{"formula": "Y4GePTe2", "sg": "P2/m, no. 10", "xc": "optPBE-vdW", "mean atomic volume [Å3/atom]": 27.0}
{"formula": "RbKPo", "sg": "I-4m2, no. 119", "xc": "PET-MAD-S 1.6 (machine-learned potential)", "mean atomic volume [Å3/atom]": 51.6}
{"formula": "CaHg4S3Te2", "sg": "R3m", "xc": "DFT-PBEsol", "mean atomic volume [Å3/atom]": 29.9}
{"formula": "NiAu2CuSn2", "sg": "Immm, no. 71", "case": "uniaxial [001] strain of +0.75%", "xc": "DFT-PBEsol", "mean atomic volume [Å3/atom]": 17.3}
{"formula": "BaIrCl6", "sg": "R-3m, no. 166", "xc": "DFT (r2SCAN)", "mean atomic volume [Å3/atom]": 25.7}
{"formula": "CuZn2AlTe4", "sg": "I-42m, no. 121", "xc": "PET-OMat-S (machine-learned potential)", "mean atomic volume [Å3/atom]": 28.7}
{"formula": "In2Ga2Al2Sb5As", "sg": "P1", "xc": "DFT-PBEsol", "mean atomic volume [Å3/atom]": 29.5}
{"formula": "ordered Sn0.25Ge0.75Te", "sg": "R3m, no. 160", "xc": "hybrid DFT (HSE06)", "mean atomic volume [Å3/atom]": 29.2}
{"formula": "PrIrPt", "sg": "Imma, no. 74", "case": "uniaxial [100] strain of -1%", "xc": "MACE-MPA-0 (machine-learned potential)", "mean atomic volume [Å3/atom]": 19.6}
{"formula": "Ga3PSb2", "sg": "I-4m2, no. 119", "xc": "DFT-PBEsol", "mean atomic volume [Å3/atom]": 25.5}
{"formula": "MnRuPdAl", "sg": "F-43m, no. 216", "xc": "DFT-PBEsol", "remark": "not the ground state", "mean atomic volume [Å3/atom]": 13.5}
{"formula": "FeI4", "sg": "Cmmm, no. 65", "xc": "r2SCAN+rVV10", "remark": "doubtful: it relaxed to a cell whose proportions differ from the given one's by over 8%", "mean atomic volume [Å3/atom]": 34.5}